Formula; Symmetry; Method; Magnetic moment per atom [μB/atom]
Y3ZnC3; Pmma; r2SCAN+rVV10; 0.00
MnGe2I6; P-31m; r2SCAN+rVV10; 0.00
witherite (BaCO3); Pnma; r2SCAN+rVV10; 0.00
orthorhombic Ti4Ta2Ge5; Ibam; r2SCAN; 0.00